| compound | space group | case | method | result |
|---|---|---|---|---|
| ordered Sn<sub>0.5</sub>Ge<sub>0.25</sub>Si<sub>0.25</sub>O<sub>2</sub> | P2/m, no. 10 | - | GGA-PBEsol | lattice constant a 4.545 Å; lattice constant b 3.009 Å; lattice constant c 9.105 Å |
| ordered Mg<sub>0.25</sub>Zn<sub>0.75</sub>O | Pm, no. 6 | Ga on the Zn site (site 2 of 3), 1 in every 12 substituted | GGA-PBEsol | lattice constant a 5.203 Å; lattice constant b 3.256 Å; lattice constant c 5.621 Å; mean distance from the doped site to its 4 nearest neighbours 1.884 Å; change in volume per atom 0.836 % |